At the MS1 level, a (110)-oriented slab of Rh4Pt5 (roughly 12 Å in thickness, corresponding to a {100} face of the cubic parent) shows a work function Φ of 5.51 eV.

At the DFT (r2SCAN) level, Ir substituting for Co (site 3 of 4) in Ta3NbCo8 [P3m1] (1 in 24) (remark: doubtful) shows a net μ_spin per cell of 40.49 μB.

At the PET-OMat-S (machine-learned potential) level, Co5NiCu [R3m, rhombohedral] shows a bulk elastic modulus of 177 GPa.

According to PET-OMat-S (machine-learned potential), LaZrPd2Sb2 [P-3m1] has a polycrystalline shear modulus in the Voigt-Reuss-Hill approximation of 36.65 GPa, a VRH-averaged elastic modulus E of 97.05 GPa, a single-crystal elastic constant C11 of 173.1 GPa, a single-crystal elastic constant C12 of 78.68 GPa, a single-crystal elastic constant C13 of 65.19 GPa and a single-crystal elastic constant C33 of 100.8 GPa.